Calculated properties

Q: What does DFT-r2SCAN give for the (100) surface plane of CoPSe [Pca2$_{1}$] (11.0 Å thin film)?
A: The theoretical band gap is 0.34 eV.

Q: What does DFT-PBEsol give for Ag7Cu3 [P4/mmm]?
A: The formation energy is 0.03 eV/atom.

Task: estimate the DFT-PBEsol result for the (11-20) surface plane of RuNi$_{3}$Cu$_{2}$ [P3m1] (7.6 Å thin film).
Answer: work function 4.56 eV

Task: estimate the DFT-r2SCAN result for a neutral vacant indium site in Zr$_{3}$InC [Pm-3m] (40-atom supercell, elemental reference states).
Answer: formation energy 3.98 eV

Q: What does DFT (LDA) give for the (11-20) surface of Hg2Zn3Se2Te3 [R3m] (6.5 Å film)?
A: The electron affinity is 4.31 eV.

Task: estimate the DFT-HSE06 result for the (11-20) surface plane of Sn$_{5}$STe$_{4}$ [R-3m] (6.6 Å thin film).
Answer: ionization energy 4.45 eV

Q: What does r2SCAN+D3(BJ)-ATM give for P substituting for Si in Ca3SiO [Imma] (1 in 8) (remark: doubtful)?
A: The substitution energy is -0.96 eV.

Q: What does TASK give for the (110) surface of K2LaO6At [Fm-3m] (6.1 Å film)?
A: The electron affinity is 3.70 eV.

Task: estimate the vdW-DF2 result for the (11-20) surface plane of Ti$_{3}$NiS$_{6}$ [R-3] (11.5 Å thin film).
Answer: density of states within about 0.2 eV of the Fermi level 0.419 states/eV per atom

Q: What does r2SCAN+SOC give for a neutral Hf-on-Y antisite (site 1 of 2) in CaY2HfP4 [P2/m] (32-atom cell)?
A: The density of states within about 0.4 eV of the Fermi level is 0.132 states/eV per atom.

Task: estimate the optPBE-vdW result for the (010) surface plane of Th$_{2}$Al$_{2}$C$_{3}$ [Pnnm] (17.3 Å thin film) (remark: doubtful: it includes the strain energy of another functional's geometry).
Answer: surface energy 2.18 J/m2

Q: What does HSE12s give for Mo$_{2}$Al [P-3m1]?
A: The density of states within about 0.2 eV of the Fermi level is 0.386 states/eV per atom and the mean Fermi velocity is 7.250 10⁵ m/s.

Q: What does DFT-PBEsol give for a zinc-on-gallium substitution in NbRhCoGa [F-43m] (1 of 8 replaced)?
A: The substitution energy is 0.35 eV.

Q: What does DFT-HSE06 give for a neutral vacant niobium site (site 1 of 4) in TiNb$_{4}$TaC$_{6}$ [P1] (36-atom supercell, elemental reference states) (remark: doubtful: it includes the strain energy of another functional's geometry)?
A: The formation energy is 5.43 eV.

Q: What does DFT (LDA) give for Hf2SnS5Se [Cm] (remark: doubtful: it includes the strain energy of another functional's geometry)?
A: The formation energy is -1.21 eV/atom.

Task: estimate the B3PW91 result for Ru$_{3}$OsTe$_{4}$Se$_{4}$ [C2/m] (remark: doubtful: it includes the strain energy of another functional's geometry).
Answer: energy of mixing from OsTeSe and RuTeSe in the P2/m structure -0.647 meV/atom

Task: estimate the DFT-r2SCAN result for a neutral vacant oxygen site in HCoO$_{2}$ [R-3m] (cell size N$_{atoms}$ = 64).
Answer: theoretical widest gap near the Fermi level 1.539 eV and theoretical gap between filled and empty levels 1.539 eV

Q: What does DFT-r2SCAN give for a neutral palladium-on-rhodium antisite defect in Sc$_{4}$Rh$_{2}$PdZn [R-3m] (cell size N$_{atoms}$ = 32)?
A: The density of states within about 0.4 eV of the Fermi level is 0.560 states/eV per atom.

Q: What does DFT-PBEsol give for Pt2Cu5Ge [Pbam]?
A: The lowest optical phonon at the zone centre (negative if imaginary) is 50.71 cm⁻¹.

Task: estimate the optB88-vdW result for a gold-on-tungsten substitution in WGe$_{2}$ [I4/mmm] (1 of 9 replaced).
Answer: density of states within about 0.4 eV of the Fermi level 0.308 states/eV per atom

Task: estimate the DFT-HSE06 result for La$_{2}$Zr$_{2}$O$_{5}$Te$_{2}$ [I4/mmm].
Answer: volume 21.0 Å³/atom

Task: estimate the BEEF-vdW result for a tin-on-sulfur substitution in 1T-TiS$_{2}$ [P-3m1] (1 of 18 replaced).
Answer: theoretical widest gap near the Fermi level 0.228 eV and theoretical gap between filled and empty levels 0.000 eV
Experiment gives undoped TiS2 (C6, P-3m1) an optical gap of 0.7 eV (298 K, Ti1+xS2, x near 0).

Task: estimate the DFT-r2SCAN result for the (110) surface plane of Zr$_{2}$Ni$_{2}$GeSb [I-42d] (8.4 Å thin film).
Answer: theoretical band gap 0.00 eV

Q: What does DFT-HSE06 give for a sodium-on-silver substitution (site 1 of 2) in Ag$_{3}$BiSe$_{4}$ [I-42m] (1 of 12 replaced)?
A: The substitution energy is -1.49 eV.

Q: What does DFT-HSE06 give for CdZn$_{2}$O$_{3}$ [Pm]?
A: The theoretical widest gap near the Fermi level is 1.706 eV and the theoretical gap between filled and empty levels is 1.706 eV.

Task: estimate the v2-sregTM result for the (001) surface plane of BaPd$_{4}$B [Pnma] (11.9 Å thin film).
Answer: density of states within about 0.2 eV of the Fermi level 0.271 states/eV per atom

Task: estimate the SOGGA result for a neutral carbon interstitial in Fe$_{13}$Si$_{3}$ [Pm-3m] (cell size N$_{atoms}$ = 32).
Answer: density of states within about 0.4 eV of the Fermi level 0.844 states/eV per atom, spin polarisation near the Fermi level 10.49 %, net spin moment of the cell 44.99 μB and largest spin moment on one atom 2.499 μB

Task: estimate the DFT-r2SCAN result for the (001) surface of AgNiO2 [C2/c] (5.0 Å film).
Answer: mean distance to the nearest neighbour 1.926 Å, distance between the film's outermost nuclei 3.058 Å and shortest distance between two atoms 1.852 Å

Q: What does Buckingham (force field) give for the (010) surface of brookite TiO2 [Pbca] (13.8 Å film)?
A: The surface energy is 2.17 J/m2.
Measurements on TiO2 (brookite, Pbca) find a mean surface energy of 1 J/m² (calorimetry).

Q: What does DFT-HSE06 give for ScInO [R-3m] (remark: doubtful: it includes the strain energy of another functional's geometry)?
A: The formation energy is -2.15 eV/atom.

Q: What does DFT-r2SCAN give for Bi substituting for Se in Ba3In2O5Se [P4/mmm] (1 in 4)?
A: The theoretical gap between filled and empty levels is 0.000 eV.

Task: estimate the PET-OMat-S (machine-learned potential) result for Cu3Ru3Nb2 [P-3m1].
Answer: formation energy -0.05 eV/atom